Calculations on GaB3As3P (P3m1, no. 156) with r²SCAN yield a formation energy of -0.1 eV/atom.
With r2SCAN+rVV10, we obtain for Au2InGaSe2Te2 (C2, no. 5) a formation energy of -0.3 eV/atom.
Calculations on intermetallic Ta5Mo3 (Cmmm, no. 65) with SevenNet-0 (machine-learned potential) yield a formation energy of -0.2 eV/atom.
With PBEsol, we obtain for Ba4La2AlInO2 (I4/mmm, no. 139) a formation energy of -1.2 eV/atom.
Calculations on BaLaCuS2Se (Cmcm, no. 63) with HSE06 yield a formation energy of -1.9 eV/atom.
With PBEsol, we obtain for the platinum aluminum germanide Pt4Al3Ge (Pm, no. 6) a formation energy of -0.8 eV/atom.
With r²SCAN, we obtain for the rubidium thallium hafnium fluoride RbTlHfF6 (P312, no. 149) a formation energy of -3.4 eV/atom.
With PET-OMat-S+D3(BJ) (machine-learned potential), we obtain for Sr2ZnSbAs (Cmc2_1, no. 36) a formation energy of -0.9 eV/atom.
With optB88-vdW, we obtain for Al6N2P2SbAs (P1) (remark: doubtful: it includes the strain energy of another functional's geometry) a formation energy of -0.7 eV/atom.
With revTPSS, we obtain for Na2GeBr2Cl2 (Cmmm, no. 65) a formation energy of -1.3 eV/atom.
Calculations on TlAsTe2 (R3m, no. 160) with MACE-MPA-0 (machine-learned potential) yield a formation energy of -0.1 eV/atom.
With r²SCAN, we obtain for intermetallic ScPtRhIn (F-43m, no. 216) a formation energy of -0.9 eV/atom.
With LDA, we obtain for MgCN2 (R-3m) (remark: doubtful: it includes the strain energy of another functional's geometry) a formation energy of -0.8 eV/atom. When MgCN2 (R-3m) is measured, the formation enthalpy is -60.3 kcal/mol, or -0.654 eV/atom (298 K).
Calculations on the yttrium gold aluminum germanide Y3AuAl3Ge2 (P-62m, no. 189) with r²SCAN yield a formation energy of -0.8 eV/atom.
With r²SCAN, we obtain for the cesium sodium copper oxide CsNa2CuO2 (I4/mmm, no. 139) a formation energy of -1.2 eV/atom.
With SevenNet-0 (machine-learned potential), we obtain for the potassium sodium gold fluoride K2NaAuF6 (Fm-3m, no. 225) a formation energy of -2.1 eV/atom.
With HSE06, we obtain for the sodium mercury sulfide Na2HgS2 (I4/mmm, no. 139) a formation energy of -0.8 eV/atom.
With PBEsol, we obtain for monoclinic AgCNS a formation energy of 0.3 eV/atom. In the lab, it shows a formation enthalpy of 21 kcal/mol.
Calculations on Li3Nb3Fe2OsSn3 (Imm2) with PBEsol yield a formation energy of -0.3 eV/atom.
Calculations on Ag2LiAsSe4 (I-4, no. 82) with PBEsol yield a formation energy of -0.2 eV/atom.
Calculations on Mg2CdZnTe4 (Amm2) with PET-OMAD-S (machine-learned potential) yield a formation energy of -0.6 eV/atom.
Calculations on intermetallic V2MoPd (P4/nmm, no. 129) with LDA (remark: doubtful: it includes the strain energy of another functional's geometry) yield a formation energy of -0.2 eV/atom.
Calculations on Cd2Hg2SSe2Te (Amm2, no. 38) with HSE06 yield a formation energy of -0.5 eV/atom.
Calculations on Mg4SnZnO6 (C2/m) with PBEsol yield a formation energy of -2.1 eV/atom.
Calculations on W2CrS4Se2 (P3m1, no. 156) with optB88-vdW (remark: doubtful: it includes the strain energy of another functional's geometry) yield a formation energy of -0.8 eV/atom.
With PET-OMAD-S (machine-learned potential), we obtain for intermetallic Mo2CuAl (I4/mmm, no. 139) a formation energy of 0.0 eV/atom.
Calculations on Cd4ZnGa (P4/mmm) with SevenNet-0 (machine-learned potential) yield a formation energy of 0.0 eV/atom.
Calculations on the lead chloride PbCl4 (I-42m, no. 121) with SevenNet-l3i5+D3(BJ) (machine-learned potential) yield a formation energy of -0.7 eV/atom.
With PBEsol, we obtain for intermetallic Nb2PtNi (P4/mmm, no. 123) a formation energy of -0.4 eV/atom.
With WC, we obtain for the sodium barium lanthanum bromide NaBaLaBr6 (P3, no. 143) a formation energy of -2.1 eV/atom.
Calculations on CGe7 (Pmm2) with HSE06 yield a formation energy of 0.3 eV/atom.
Calculations on WZnAl2 (I-4m2) with HSE06 yield a formation energy of -0.1 eV/atom.